Simulation summary

trigonal K3Sr7V3O12(SO4)3F2 (space group P3, trigonal) by hybrid DFT (HSE06) → E_f -2.65 eV/atom
monoclinic Mn3CoP3 (space group P21/m, monoclinic) by r2SCAN+rVV10 → density ρ 5.87 g/cm³, E_hull (compound itself excluded from the hull) 39 meV atom⁻¹, atomisation energy per atom 4.30 eV/atom, DOS at the Fermi level 0.43 per eV per atom